DFT results

HSE06 gives a vanadium-for-Zn substitution in wurtzite zinc monoxide (overall spin moment 0 μB when the defect charge is +3, 1 μB when it is +2) (remark: such barriers missed their lab check, and real ones can be far lower) a classical electron capture barrier at charge +3 from the configuration coordinate diagram of 0.10 eV, an activation barrier for capture of an electron at charge +3, Marcus model of 0.13 eV, a classical hole capture barrier at charge +2 from the configuration coordinate diagram of 0.04 eV and a Marcus-theory energy barrier to hole capture, initial charge +2 of 0.04 eV.
HSE06 gives a Ga-for-Al substitution next to a Zn-for-Al substitution in wurtzite aluminium nitride (charge +1, spin 1, about Cs symmetry, nucleus: Al with 4 N at 1.87 to 1.91 Å, 1.91 Å from the atom with the most spin, mean of 2 alike) (remark: the isotropic part lacks core polarization) a ²⁷Al Fermi contact coupling A_iso of -11.6 MHz and a ²⁷Al anisotropic hyperfine constant b (A∥ = a + 2b) of 0.59 MHz.